Computed values

adsorbed H$_{2}$ on Ir(111) with preadsorbed CO at 7.8 per nm² (1.03 nm² cell) was studied in rev-vdW-DF2, where its length of the H–H bond in the adsorbed state equals 0.75 Å.